{"formula": "Y2ScInN4", "sg": "C2/m", "case": "+1% biaxial strain in the (100) plane", "xc": "PBE", "remark": "without LO-TO splitting", "top zone-centre optical mode [cm^-1]": 543}
{"formula": "ordered Sc0.75In0.25N", "sg": "R-3m", "case": "+0.8% uniaxial strain along [0001]", "xc": "WC", "electron band mass [mₑ]": 0.40}